Simulation summary

Within DFT-r2SCAN, Rb3AsO4 (Pnma) is found to have an average second-order on-site IFC of Rb atoms of 41 N/m, an average second-order on-site IFC of As atoms of 782 N/m and an average second-order on-site IFC of O atoms of 216 N/m.

Ca3 Ir1 O6 (R-3) was studied in DFT-r2SCAN, where its average second-order on-site IFC of Ca atoms equals 142 N/m, its average second-order on-site IFC of Ir atoms equals 731 N/m and its average second-order on-site IFC of O atoms equals 191 N/m.

Within DFT-r2SCAN, Y3GaO6 (Cmc21) is found to have a lattice dilation term of the bandgap temperature coefficient at 300 K of -0.12 meV/K, a thermal-expansion term of the zero-point band-gap renormalisation of -25 meV and a thermal expansion contribution to the band gap renormalization at 300 K (including zero-point expansion) of -46 meV.

As1 K1 Zn1 (P6_3/mmc) (absolute temperature 300 K) was studied in r2SCAN+rVV10, where its κ_lat equals 4.4 W m-1 K-1, its phonon thermal conductivity of the isotopically pure crystal equals 4.5 W m-1 K-1, its κL at 100 nm grain size equals 3.1 W m-1 K-1, its lattice thermal diffusivity αL equals 2.8 mm²/s, its volumetric specific heat at constant volume equals 1.54 MJ/(m³ K) and its heat-capacity-weighted anharmonic linewidth (% of frequency) equals 2.1.

Within DFT-r2SCAN, lanthanum dicyanamide (LaC6N9) (Cmcm) is found to have a La root mean square displacement (1D RMSD) at 0 K of 0.038 Å, a C root mean square displacement (1D RMSD) at 0 K of 0.068 Å and a N root mean square displacement (1D RMSD) at 0 K of 0.078 Å.

Heusler Ru2MnGa was studied in DFT-r2SCAN, where its Ru root mean square displacement (1D RMSD) at 0 K equals 0.032 Å, its Mn root mean square displacement (1D RMSD) at 0 K equals 0.037 Å and its Ga root mean square displacement (1D RMSD) at 0 K equals 0.037 Å.

Al2 Ba1 Se2 Te2 (Cccm) (absolute temperature 600 K) was studied in r2SCAN+rVV10, where its κ_lat equals 0.76 W m-1 K-1, its phonon thermal conductivity of the isotopically pure crystal equals 0.77 W m-1 K-1, its κL at 100 nm grain size equals 0.65 W m-1 K-1, its lattice thermal diffusivity αL equals 0.61 mm²/s, its volumetric specific heat at constant volume equals 1.26 MJ/(m³ K) and its heat-capacity-weighted anharmonic linewidth (% of frequency) equals 4.1.

Within DFT-r2SCAN, Ag2 S3 Se1 Si1 Sr1 (P1) is found to have an average phonon frequency of the Ag atoms of 72 cm^-1, an average phonon frequency of the Sr atoms of 85 cm^-1, an average phonon frequency of the Si atoms of 382 cm^-1, an average phonon frequency of the Se atoms of 143 cm^-1 and an average phonon frequency of the S atoms of 235 cm^-1.

Within r2SCAN + SOC, conduction-band electrons in Cu1 Nd1 O8 W2 (P-1) is found to have a max. power factor/τ (T = 300 K) of 9.2 ×10¹⁰ W/(m K² s), a max. power factor/τ (T = 600 K) of 19 ×10¹⁰ W/(m K² s) and a max. power factor/τ (T = 900 K) of 23 ×10¹⁰ W/(m K² s).

ZnAl2SeS3 (P1) (at 300 K) was studied in DFT-r2SCAN, where its κ_lat (a axis) equals 11 W m-1 K-1, its lattice thermal conductivity along [010] equals 11 W m-1 K-1 and its lattice part of the thermal conductivity along c equals 12 W m-1 K-1.

gamma-barium metaphosphate was studied in DFT-r2SCAN, where its cv at 298 K equals 0.495 J/g·K.

Within DFT-r2SCAN, As1 Bi1 Ca4 O1 (I4mm) (remark: signs depend on the cell's orientation) is found to have an electronic term of the EO tensor element r13 of 0.25 pm/V, an electronic term of the EO tensor element r33 of -0.54 pm/V and an electronic term of the EO tensor element r51 of 0.27 pm/V.

Within DFT-r2SCAN, P1 Pd1 Sr1 (P6_3/mmc) is found to have a ħΩ_p of 4.8 eV, a root-mean-square Fermi velocity of 0.66 ×10⁶ m/s, a density of states at the Fermi level for both spins of 0.45 per eV per atom, an electron-phonon coupling parameter λep of 0.47, a transport EPC parameter of 0.55 and an energy below which phonons contribute 50% of the transport coupling constant λtr of 13 meV.

Within DFT-r2SCAN, A15 trivanadium silicide is found to have a phonon cutoff frequency of 359 cm^-1, a phonon band center of 236 cm^-1, a Debye temp. (from avg. phonon frequency) of 453 K, a width of the largest phonon bandgap of 51 cm^-1, an energy of zero-point lattice vibrations of 44.0 meV atom⁻¹ and a cv at 298 K of 0.492 J/g·K. When V3Si (Pm-3n) is measured, the Debye temperature is 300 K (A15, from elastic constants).

Holes in Ag2MgSnS4 (P-42m) was studied in r2SCAN + SOC (remark: The undoped crystal's own electrons and holes change the coefficient by 10 μV/K or more up to 10¹⁹ per cm³ at 900 K, and the second set's often at heavier doping and lower temperature too. Those values hang on the gap, and on giving electrons and holes the same relaxation time. r2SCAN usually makes a gap too narrow. HSE06 gives these bands a gap of 1.58 eV), where its Seebeck coefficient (1e+18 cm⁻³ doping, 900 K) equals 243 μV K⁻¹, its Seebeck coefficient (1e+19 cm⁻³ doping, 900 K) equals 579 μV K⁻¹, its Seebeck coefficient (1e+20 cm⁻³ doping, 900 K) equals 392 μV K⁻¹ and its Seebeck coefficient (1e+21 cm⁻³ doping, 900 K) equals 205 μV K⁻¹.

Ba1 Cu1 Sc1 Se1 Te2 (Cmcm) was studied in r2SCAN and r2SCAN+rVV10, where its ε∞ equals 9.22, its ε0 − ε∞ equals 10.4, its refr. index equals 3.04, its birefringence magnitude equals 0.277, its below-gap reflectance equals 0.255 and its electronic polarizability equals 28.3 Å³ per formula unit.

Within r2SCAN + SOC, holes in Ba2ZrTiS6 (R-3m) (remark: The undoped crystal's own electrons and holes change the coefficient by 10 μV/K or more up to 10¹⁸ per cm³ at 300 K, up to 10¹⁹ at 600 K and up to 10²⁰ at 900 K, and the second set's often at heavier doping and lower temperature too. Those values, of which some even have their sign reversed, hang on the gap, and on giving electrons and holes the same relaxation time. r2SCAN usually makes a gap too narrow. HSE06 gives these bands a gap of 0.64 eV) is found to have a maximum power factor divided by relaxation time at 300 K with a Seebeck coefficient magnitude of at least 100 μV/K of 4.7 ×10¹⁰ W/(m K² s).

Within DFT-r2SCAN, Al1 N3 Sr3 (P6_3/m) is found to have an average phonon frequency of the Sr atoms of 133 cm^-1, an average phonon frequency of the Al atoms of 405 cm^-1 and an average phonon frequency of the N atoms of 403 cm^-1.

Within r2SCAN+rVV10, GeSe2 (Fdd2) is found to have a specific heat capacity at 300 K of 0.306 J/g·K.

Within HSE06 + SOC, electrons in CaTe2F10 (C2/c) is found to have a max. power factor/τ (T = 300 K) of 8.0 ×10¹⁰ W/(m K² s), a max. power factor/τ (T = 600 K) of 11 ×10¹⁰ W/(m K² s) and a max. power factor/τ (T = 900 K) of 12 ×10¹⁰ W/(m K² s).

trirutile zinc tantalate was studied in DFT-r2SCAN, where its root mean square atomic displacement (Zn, ∥ c, 298 K) equals 0.069 Å, its root-mean-square displacement of zinc perpendicular to the c axis at 298 K equals 0.093 Å, its root mean square atomic displacement (Ta, ∥ c, 298 K) equals 0.064 Å, its root-mean-square displacement of tantalum perpendicular to the c axis at 298 K equals 0.083 Å, its root mean square atomic displacement (O, ∥ c, 298 K) equals 0.072 Å and its root-mean-square displacement of oxygen perpendicular to the c axis at 298 K equals 0.079 Å.

Within r2SCAN+rVV10 and r2SCAN, K1 La1 S4 Si1 (P2_1) (remark: signs depend on the cell's orientation) is found to have an e14 of -0.01 C/m², an e16 of -0.04 C/m², an e21 of 0.29 C/m², an e22 of 1.21 C/m², an e23 of -0.01 C/m² and an e25 of -0.04 C/m².

Within r2SCAN + SOC, electrons in Na4MgSi2Se6 (C2) is found to have a Seebeck coefficient (1e+18 cm⁻³ doping, 300 K) of -538 μV K⁻¹, a Seebeck coefficient (1e+19 cm⁻³ doping, 300 K) of -344 μV K⁻¹, a Seebeck coefficient (1e+20 cm⁻³ doping, 300 K) of -175 μV K⁻¹ and a Seebeck coefficient (1e+21 cm⁻³ doping, 300 K) of -62 μV K⁻¹.

Within DFT-r2SCAN, BaPdWO6 (P312) is found to have a vibrational frequency with the highest IR intensity of 473 cm^-1, an IR intensity of the most intense mode of 5346 km/mol, a total intensity of the IR-active modes of 8329 km/mol and a wavenumber of the highest-lying longitudinal polar phonon of 687 cm^-1.